DFT results

| compound | space group | system | functional | result |
|---|---|---|---|---|
| C | Fd-3m | Be on C's site next to O on C's site, charge +1, spin 1/2, about Cs symmetry, nucleus: Be with 3 C at 1.63 to 1.75 Å and 1 O at 1.64 Å, part of the defect, 1.75 Å from the atom with the most spin | PBEsol on HSE06 geometries | ⁹Be isotropic hyperfine interaction constant a 0.74 MHz; axial component b of the beryllium-9 hyperfine tensor (A∥ = A_iso + 2b) -2.95 MHz; CQ(⁹Be) -1.80 MHz; net spin within the atom's Voronoi cell 0.097 electrons |
| cubic BN | #216 | Mg substituting for B neighboring Be substituting for B, charge -1, spin 1/2, about Cs symmetry, nucleus: Be with 4 N at 1.64 to 1.67 Å, part of the defect, 1.64 Å from the atom with the most spin | DFT-HSE06 | ⁹Be isotropic hyperfine interaction constant a 5.08 MHz; axial component b of the beryllium-9 hyperfine tensor (A∥ = A_iso + 2b) -1.00 MHz; CQ(⁹Be) 0.62 MHz; asymmetry of the EFG tensor 0.12; net spin within the atom's Voronoi cell 0.002 electrons; spin-up minus spin-down s occupation in the atom's PAW sphere -0.004 electrons |